| compound | case | method | remark | IP of the P+ surface [eV] | IE of the P⁻ face [eV] | electron affinity χ of the positively poled surface [eV] | electron affinity of the negative polar surface [eV] | computed electronic band gap (counting any surface states) [eV] |
|---|---|---|---|---|---|---|---|---|
| free-standing (001) slab of polar orthorhombic (Pca21) Hf0.5Zr0.5O2 with 6 cation layers | polar axis c, Hf and Zr in alternate planes, 1×2 cell, with 2 × (OH⁻ added on the positive face and H⁺ added on the negative face), doped with 1 N for O and 1 F for O per 53 Å² cell, dopants in the outermost cation layer at the polarization's positive face | r2SCAN+rVV10 | not checked against measurements; includes a lasting rearrangement of the host; sensitive to the arrangement of H; the k-mesh can miss a band edge | 6.35 | 5.91 | 2.25 | 1.81 | 4.10 |